crystal, case, functional, remark, "vertical transition level relative to the a-Si3N4 valence band maximum, q = +1 → 0 [eV]", "reorganization energy in the final charge state, q = +1 → 0 [eV]", ΔQ between the relaxed geometries of charge states +1 and 0 [amu^½ Å]
near-interface N_O in the SiO2/Si3N4 system, "5.2 Å deep in the a-SiO2 layer measured from interface 2, bonded to 2 Si", HSE06 hybrid DFT, one site in one model; one charge is only metastable; this method missed its lab check; includes rebonding, 3.72, 4.82, 5.6